Within DFT (PBEsol), a F-for-O substitution (next to 1 Nb and 2 V) in VNbO4 [Imm2, #44] (doped with 25% fluorine) is found to have an a of 3.902 Å, a b lattice parameter of 5.650 Å, a unit-cell parameter c of 10.05 Å, a doped-site bond distance d_avg, averaged over the 3 nearest neighbours of 2.074 Å and a relative variation of the volume per atom of 5.228 %.

Si3C2Ge [Imm2, #44] was studied in DFT (PBEsol), where its a equals 3.130 Å, its b lattice parameter equals 10.28 Å and its unit-cell parameter c equals 4.853 Å.

Within PBE+D3(BJ), HfZrSe2Te2 [Pm] is found to have an a of 6.347 Å, a b lattice parameter of 3.792 Å, a unit-cell parameter c of 6.580 Å, a density of 7.161 g/cc, a mean NN distance of 2.734 Å and a β angle of the conventional unit cell of 90.06 degrees.

HfTi3O8 [C222] was studied in DFT-LDA, where its a equals 5.362 Å, its b lattice parameter equals 9.759 Å and its unit-cell parameter c equals 5.368 Å.

Si substituting for In in Cs2AgInCl6 double perovskite [Fm-3m] (1 in 4) was studied in DFT (PBE), where its a equals 10.64 Å, its doped-site bond distance d_avg, averaged over the 6 nearest neighbours equals 2.250 Å and its relative variation of the volume per atom equals -0.494 %.

Within DFT (PBEsol), Ti substituting for Nb in NbAs [I41md] (1 in 18) is found to have an a of 3.434 Å, a unit-cell parameter c of 11.62 Å, a doped-site bond distance d_avg, averaged over the 6 nearest neighbours of 2.583 Å and a relative variation of the volume per atom of -0.134 %.

LaCuAl3 [I4mm, #107] was studied in DFT (PBEsol), where its a equals 4.253 Å, its unit-cell parameter c equals 10.62 Å, its density equals 4.901 g/cc, its mean NN distance equals 2.577 Å and its shortest nearest-neighbor distance equals 2.403 Å.

Within r²SCAN+rVV10, WMo3SeTe7 [P3m1, #156] is found to have an a of 3.509 Å and a unit-cell parameter c of 28.14 Å.

Within DFT (PBE), an ultrathin sheet of PdTa2S3Se3 is found to have an a of 3.333 Å, a b lattice parameter of 18.69 Å, a mean NN distance of 2.461 Å, a thickness between the outermost atoms of 3.774 Å and an average distance from Se to its 3 nearest neighbors of 2.617 Å.

Be4PdZn [F-43m, #216] was studied in DFT (PBE), where its a equals 6.187 Å.

Within DFT (PBEsol), Ga2AlPAs2 [Pm, #6] is found to have an a of 6.856 Å, a b lattice parameter of 3.958 Å and a unit-cell parameter c of 9.676 Å.

A S-for-Sb substitution (next to 4 In) in In2AlSb3 [I-4m2, #119] (sublattice concentration 1/15) was studied in r2SCAN meta-GGA, where its a equals 4.522 Å, its unit-cell parameter c equals 19.34 Å, its doped-site bond distance d_avg, averaged over the 4 nearest neighbours equals 2.688 Å and its relative variation of the volume per atom equals -0.627 %.